crystal; system; theory; remark; O 1s BE shift vs. mean O BE of the defect-free film [eV]
amorphous InGaZnO4; O atom (neighbours Ga at 1.84 Å (which has 4 O), Ga at 1.85 Å (4 O), In at 2.21 Å (6 O)), defect-free, quenched sample 8; HSE06 ΔSCF on r²SCAN geometries; "not checked against measurements; a learned potential made the glass"; 0.46